crystal, symmetry, case, method, softest optical mode frequency at q = 0 (negative if unstable) [1/cm]
Ge3Si8Sn, P3m1, -, GFN1-xTB (tight binding), 33.11
Cd5MgTe7Zn, Cm, under 4 GPa pressure, DFT-PBEsol, 18.28
CGe3Si3Zr, Pmm2, -, DFT-r2SCAN, -41.17
Al3Nb2Pt, Cmmm, "(001) in-plane biaxial strain of +2%, no out-of-plane cell relaxation", DFT-PBEsol, 54.26